Formula; Symmetry; Functional; Density of electronic states g(E) within roughly 0.2 eV on either side of the Fermi level [states/eV per atom]
MoSn2S5Se; P3m1; rev-vdW-DF2; 0.175
MgYIr4; F-43m; HSE06; 0.697